Simulation summary

| Compound | Space group | Method | Energy of mixing from TiCo and TiNi in the Immm structure [meV/atom] |
|---|---|---|---|
| Ti<sub>3</sub>CoNi<sub>2</sub> | Immm | MACE-MPA-0 (machine-learned potential) | 12.37 |